DFT results

Crystal & Symmetry & System & Theory & Result \\
\hline
ScFeC2 & P4/nmm & double counting: fixed, kelvin: 600 & PBEsol+DMFT at 600 K with a fixed double counting & magnetic-ion character at the poorer band edge in DMFT, set to 0 if gapless or if a wide band determines the gap 0.0 % \\
NiAs-type MnO & P63/mmc & double counting: following, kelvin: 600 & PBEsol+DMFT at 600 K & magnetic-ion character at the poorer band edge in DMFT, set to 0 if gapless or if a wide band determines the gap 0.0 %; site-averaged persistent magnetic moment μ_Mn in DMFT 4.8 μ_B \\
CoB$_2$O$_4$ & C2/c & double counting: following, kelvin: 600 & PBEsol+DMFT at 600 K & magnetic-ion character at the poorer band edge in DMFT, set to 0 if gapless or if a wide band determines the gap 84 %; site-averaged persistent magnetic moment μ_Co in DMFT 2.9 μ_B \\
Mn3O4 & I41/amd & u: 4.6, double counting: following, kelvin: 600 & PBEsol+DMFT at 600 K with U = 4.6 eV & magnetic-ion character at the poorer band edge in DMFT, set to 0 if gapless or if a wide band determines the gap 60 % \\
MnB$_3$ (manganese boride) & C2/m & double counting: fixed, kelvin: 600 & PBEsol+DMFT at 600 K with a fixed double counting & magnetic-ion character at the poorer band edge in DMFT, set to 0 if gapless or if a wide band determines the gap 0.0 %; site-averaged persistent magnetic moment μ_Mn in DMFT 0.1 μ_B \\
Na$_2$RuTaO$_6$ (sodium ruthenium tantalum oxide) & P2$_1$/c & double counting: following, kelvin: 600 & PBEsol+DMFT at 600 K & magnetic-ion character at the poorer band edge in DMFT, set to 0 if gapless or if a wide band determines the gap 49 % \\
BaV2H6 & Fd-3m & double counting: following, kelvin: 600 & PBEsol+DMFT at 600 K & magnetic-ion character at the poorer band edge in DMFT, set to 0 if gapless or if a wide band determines the gap 81 % \\
VMnP (vanadium manganese phosphide) & P$\bar{6}$2m & double counting: fixed, kelvin: 600 & PBEsol+DMFT at 600 K with a fixed double counting & magnetic-ion character at the poorer band edge in DMFT, set to 0 if gapless or if a wide band determines the gap 0.0 %; site-averaged persistent magnetic moment μ_Mn in DMFT 1.1 μ_B \\
VO (vanadium oxide) & Amm2 & double counting: following, kelvin: 600 & PBEsol+DMFT at 600 K & magnetic-ion character at the poorer band edge in DMFT, set to 0 if gapless or if a wide band determines the gap 92 % \\
CrBr$_2$ (chromium bromide) & C2/m & double counting: following, kelvin: 600 & PBEsol+DMFT at 600 K & magnetic-ion character at the poorer band edge in DMFT, set to 0 if gapless or if a wide band determines the gap 67 %; site-averaged persistent magnetic moment μ_Cr in DMFT 4.0 μ_B \\
YCo$_4$P$_2$ (yttrium cobalt phosphide) & P4$_2$/mnm & double counting: fixed, kelvin: 600 & PBEsol+DMFT at 600 K with a fixed double counting & magnetic-ion character at the poorer band edge in DMFT, set to 0 if gapless or if a wide band determines the gap 0.0 % \\
Sr$_2$Mn$_2$O$_5$ (strontium manganese oxide) & Pbam & - & PBEsol+DMFT at 600 K & magnetic-ion character at the poorer band edge in DMFT, set to 0 if gapless or if a wide band determines the gap 63 % \\
MnTcO$_3$ (manganese technetium oxide) & R$\bar{3}$ & double counting: following, kelvin: 600 & PBEsol+DMFT at 600 K & magnetic-ion character at the poorer band edge in DMFT, set to 0 if gapless or if a wide band determines the gap 68 % \\
CoIBr & P3m1 & double counting: following, kelvin: 600 & PBEsol+DMFT at 600 K with no U on the anions & magnetic-ion character at the poorer band edge in DMFT, set to 0 if gapless or if a wide band determines the gap 89 % \\
CrBO$_3$ & R$\bar{3}$c & double counting: following, kelvin: 600 & PBEsol+DMFT at 600 K & magnetic-ion character at the poorer band edge in DMFT, set to 0 if gapless or if a wide band determines the gap 78 % \\
YCo3H2 & R-3m & - & PBEsol+DMFT at 600 K with a fixed double counting & magnetic-ion character at the poorer band edge in DMFT, set to 0 if gapless or if a wide band determines the gap 0.0 %; site-averaged persistent magnetic moment μ_Co in DMFT 0.5 μ_B \\
MnHfO$_3$ (manganese hafnium oxide) & R3c & double counting: following, kelvin: 600 & PBEsol+DMFT at 600 K & magnetic-ion character at the poorer band edge in DMFT, set to 0 if gapless or if a wide band determines the gap 14 % \\
BaCr$_2$O$_4$ (barium chromium oxide) & P2$_1$/m & double counting: following, kelvin: 600 & PBEsol+DMFT at 600 K & magnetic-ion character at the poorer band edge in DMFT, set to 0 if gapless or if a wide band determines the gap 80 % \\
ZrMn$_6$Ga$_2$Ge$_4$ (zirconium manganese gallium germanide) & P6/mmm & double counting: fixed, kelvin: 600 & PBEsol+DMFT at 600 K with a fixed double counting & magnetic-ion character at the poorer band edge in DMFT, set to 0 if gapless or if a wide band determines the gap 0.0 % \\
Rh3Te2 & Cmcm & double counting: fixed, kelvin: 600 & PBEsol+DMFT at 600 K with a fixed double counting & magnetic-ion character at the poorer band edge in DMFT, set to 0 if gapless or if a wide band determines the gap 0.0 % \\
intermetallic MgMn$_3$CoNi$_3$ & R$\bar{3}$m & double counting: fixed, kelvin: 600 & PBEsol+DMFT at 600 K with a fixed double counting & magnetic-ion character at the poorer band edge in DMFT, set to 0 if gapless or if a wide band determines the gap 0.0 % \\
SrNi$_2$Ge (strontium nickel germanide) & P6$_3$/mmc & - & PBEsol+DMFT at 600 K with a fixed double counting & magnetic-ion character at the poorer band edge in DMFT, set to 0 if gapless or if a wide band determines the gap 0.0 % \\
MnCl4 & P2/c & - & PBEsol+DMFT at 600 K & magnetic-ion character at the poorer band edge in DMFT, set to 0 if gapless or if a wide band determines the gap 26 %; site-averaged persistent magnetic moment μ_Mn in DMFT 3.1 μ_B \\
orthorhombic La2CoO4 & Cmce & double counting: following, kelvin: 600 & PBEsol+DMFT at 600 K & magnetic-ion character at the poorer band edge in DMFT, set to 0 if gapless or if a wide band determines the gap 9 %; site-averaged persistent magnetic moment μ_Co in DMFT 2.8 μ_B \\